Simulation summary

W(C6H6)2 in solid form (molecular crystal, space group Pa-3, 4 formula units per primitive cell, hypothetical packing copied from the Cr analogue) was studied in r²SCAN-D4//rev-vdW-DF2 (remark: the same calculation in rev-vdW-DF2 missed its lab check on differences between like compounds; melting and decomposition are ignored; this method overstates metal-organics' vapor pressures, on average over tenfold; the crystal wasn't fully relaxed), where its decadic logarithm of the saturation pressure p_sat in Pa at 25 °C equals -1.2, its decadic logarithm of the saturation pressure p_sat in Pa at 100 °C equals 1.9, its decadic logarithm of the saturation pressure p_sat in Pa at 150 °C equals 3.3, its decadic logarithm of the saturation pressure p_sat in Pa at 200 °C equals 4.4 and its T_subl at p_sat = 1 Torr equals 382 K.

a free-standing (011) slab of polar orthorhombic (Pca21) ZrO2 with 8 cation layers (polar axis: c, supercell: 1×2, negative-to-positive face transfer: 1 O²⁻ per 76 Å²) was studied in one-shot HSE06 on r²SCAN+rVV10 orbitals and geometries (remark: not checked against measurements), where its specific surface energy (mean of both faces) equals 1.5 J m⁻², its energy difference E − Em (m: bulk monoclinic P21/c phase) equals 493.4 meV per cation and its relative energy of the parent bulk polymorph, referenced to bulk monoclinic P21/c equals 62.4 meV per cation.

Within r²SCAN, an O atom (bonded to 1 In and 2 Ga; 3.66 Å from the defect) at interstitial H (charge -1; as a hydroxyl; nearest metals Ga at 2.5 Å, Ga at 2.7 Å, In at 2.8 Å, In at 3.0 Å and Ga at 3.2 Å) in amorphous In-Ga-Zn oxide (In:Ga:Zn = 2:3:1) (remark: such values missed their lab check; a learned potential made the glass; it may ionize in a larger cell; metals trap two of the electrons, and in HSE06 such forms are almost never as stable as charge +1) is found to have a C_Q (e²qQ/h) of ¹⁷O of 5.18 MHz and an asymmetry parameter of the nuclear quadrupole interaction of 0.77.

Within transition-state theory on rev-vdW-DF2//r²SCAN+rVV10, the reaction Mo(CO)6 → Mo(CO)5* + CO at a full inhibitor layer of pivalic acid (bound by tBuCOOH + OH* → C5H9O2* + H2O; 3.6 per nm²), less one molecule per cell, on a-Al2O3 (7.2 OH/nm²) (1.11 nm² supercell, gas pressure 10 Pa) (remark: not checked against measurements; one patch of a glass that a learned potential made; the slab has a lower form; with estimated vibrations) is found to have a lg(r_net / s⁻¹) per site, competing pathways excluded, T = 150 °C of -21.8, a lg(r_net / s⁻¹) per site, competing pathways excluded, T = 250 °C of -17.7 and a lg(r_net / s⁻¹) per site, competing pathways excluded, T = 350 °C of -14.9.

gaseous AlMe3(py) (name: trimethyl(pyridine)aluminium) was studied in ωB97M-V//ωB97X-D3(BJ), where its carbon 2p content of the orbital containing the added electron in the relaxed negative ion equals 73 %, its nitrogen 2p content of the orbital containing the added electron in the relaxed negative ion equals 24 % and its √⟨r²⟩ of the excess-electron orbital at the anion's equilibrium structure equals 2.0 Å.

the reaction AlH2(Me-amd)* → AlH2* + Me-amd* on Ni(111) (Me-amd: N,N'-dimethylacetamidinate) was studied in rev-vdW-DF2 (remark: a reactant or product has no intact minimum; further bonds break past the saddle), where its breaking Al-N bond distance at the TS equals 2.47 Å, its imaginary frequency of the transition state (magnitude, rigid slab) equals 145 cm^-1, its net atomic Bader charges summed over the adsorbate in the transition state equals 0.24 e and its ZPE correction to the forward barrier equals -0.08 eV.

the Pt(PF3)4/SiH2Cl2 thermal ALD process for PtSi on Si-terminated PtSi(011) (b < a < c) (doses: 10 Pa for 2 s then 100 Pa for 10 s, with 5 s purges) was studied in a mean-field microkinetic model on optB88-vdW//rev-vdW-DF2 (worse than guessing on published processes) (remark: this model missed its lab check; growth from the precursor alone may be false; saturation is unsure, as dense layers rebuild the surface; unlimited, CVD-like growth from an endless supply of gas, off the film's composition, with solid PtP2 favoured; not yet steady), where its net number of Pt atoms deposited per unit area per cycle at 200 °C equals 0.17 atoms/nm² and its net number of Si atoms deposited per unit area per cycle at 200 °C equals 0.00 atoms/nm².

the gas-phase reaction Se(NMe2)2 → SeH(NMe2) + MeN=CH2 was studied in transition-state theory on ωB97M-V//PBE0-D3(BJ) (remark: not checked against measurements), where its common logarithm of the unimolecular rate coefficient in the high-pressure limit (s⁻¹), 200 °C equals -10.0, its common logarithm of the unimolecular rate coefficient in the high-pressure limit (s⁻¹), 300 °C equals -5.8 and its common logarithm of the unimolecular rate coefficient in the high-pressure limit (s⁻¹), 400 °C equals -2.8.

H2 adsorbed on θ-TaN(0001), with a full layer of NH in the places of the next N (0.89 nm² cell, gas at 10 Pa) was studied in transition-state theory on rev-vdW-DF2//r²SCAN+rVV10 (remark: not checked against measurements; its electronic state is in doubt), where its lg θeq for molecular adsorption at 250 °C, with no reactions considered equals -7.9.

Within DD-PBE0, interstitial O2 in low-density a-InGaZnO4 (5.53 g/cm³) (EF = E_CBM, with respect to O2(g), site bordering a void, geometry at charge 0: spin-triplet O2, both O atoms without metal bonds) (remark: a learned potential made the glass; not checked against measurements, and a related check on crystals missed; without dispersion; one site in one model) is found to have a defect formation energy, q = 0 of 0.03 eV.

The reaction Al-O + H2O → Al-OH + H-O of one molecule with one Al-O bond in a-MgAl2O4 (for the bond with the lowest-lying transition state identified) was studied in r²SCAN on r²SCAN+rVV10 geometries (remark: barely checked against measurements; a learned potential made the glass; probably about 0.2 eV too low, to judge by coupled cluster on molecules; the search is unsure in glasses with a metal; the molecule may have easier ways to react; includes the molecule's move from another atom, where it may react more easily), where its Ea (from the molecule's lowest state next to the bond) equals 0.52 eV.

the reaction CN* → C* + N* on Si-terminated C54-TiSi2(111) was studied in optB88-vdW//rev-vdW-DF2 (remark: the same calculation in rev-vdW-DF2 missed its lab check; the surface itself rearranges), where its activation energy (Ea) relative to the adsorbed reactant state equals 0.98 eV.